Calculated properties

Calculations on rhombohedral TiCuAl₂ in R3m, No. 160 with PET-OMat-S (machine-learned potential) yield an elastic constant C44 of 43.47 GPa, a Poisson's ratio (Hill average) of 0.334, a longitudinal speed of sound in a polycrystal of 5.815 km/s, a transverse speed of sound in a polycrystal of 2.905 km/s and an elastic Debye temperature of 390.7 K.
With PET-OMAD-S (machine-learned potential), we obtain for rhombohedral Cd₄Rh₂HgSi in R3m, No. 160 an elastic constant C44 of 12.69 GPa.